First-principles data

Q: What does DFT-PBEsol give for W3AlC2 [P63/mmc] (-1.6% [0001] uniaxial strain)?
A: The DOS near EF (about ±0.4 eV) is 0.637 states/eV per atom, the strain-induced change in total energy is 2.892 meV atom⁻¹ and the applied uniaxial stress (σ > 0 for tension) is -4.769 GPa.

Q: What does DFT-PBE give for BaAgAs [P63/mmc]?
A: The calculated energy gap is 0.00 eV.

Task: estimate the DFT-PBEsol result for Cu2ZnSnO4 [P-3m1] (biaxial ε∥ = +1.5%, (0001) plane) (remark: doubtful).
Answer: DOS near EF (about ±0.2 eV) 0.459 states/eV per atom

Q: What does GFN1-xTB (tight binding) give for Ge9Sn [R3m]?
A: The wavenumber of the lowest-lying optical phonon at the Brillouin zone centre (negative if imaginary) is 30.55 cm^-1.

Task: estimate the rVV10 result for GeCr2SiSe6 [R3].
Answer: C33 37.64 GPa, C44 8.02 GPa, max. atomic spin moment ms 2.842 Bohr magnetons and Voigt-Reuss-Hill Poisson ratio ν_VRH 0.277

Q: What does DFT-PBE give for InAl4P5 [R3m]?
A: The electron band mass is 0.34 m₀.

Q: What does PBE+D3(BJ) give for WMo3S8 [Imm2] (biaxial ε∥ = +0.8%, (010) plane)?
A: The a-axis length is 3.175 Å, the b lattice parameter is 24.10 Å, the c lattice constant is 5.500 Å, the crystal density is 5.746 g/cm^3, the avg. NN distance rNN is 2.405 Å and the shortest center-to-vertex distance in the S coordination polyhedron is 2.404 Å.

Q: What does DFT-PBE give for SnSi2O6 [C2] (-1.5% [100] uniaxial strain)?
A: The longest Sn bond length in the first coordination shell is 1.953 Å and the ⟨ε⊥⟩ is 0.375 %.

Q: What does SevenNet-0 (machine-learned potential) give for InScO3 [P3m1]?
A: The ΔHf is -2.47 eV per atom.

Q: What does DFT-PBEsol give for TaCoAl2 [Fmmm] (+1.6% [010] uniaxial strain)?
A: The cell volume per atom is 14.4 Å3/atom.

Task: estimate the GLLB-SC result for GeSiO4 [Cmmm].
Answer: electron band mass 0.37 m₀

Task: estimate the DFT-PBEsol result for CsCl-type indium(II) selenide.
Answer: ΔHf -0.22 eV per atom
When InSe (phase not stated) is measured, the formation enthalpy is -118 kJ/mol (298.15 K).

Task: estimate the hybrid DFT (HSE06) result for SnSi5 [P3m1].
Answer: calculated energy gap 0.59 eV

Q: What does DFT-PBE give for TiReS2Te2 [P-6m2] (remark: doubtful: it includes the strain energy of another functional's geometry)?
A: The ΔHf is -0.33 eV per atom.

Task: estimate the PBE+D3(BJ) result for normal spinel magnesium gallium oxide (remark: doubtful: it includes the strain energy of another functional's geometry).
Answer: structural energy difference relative to the Imma form -21.08 meV atom⁻¹

Task: estimate the BLYP result for FeNi [R-3m].
Answer: calculated energy gap 0.00 eV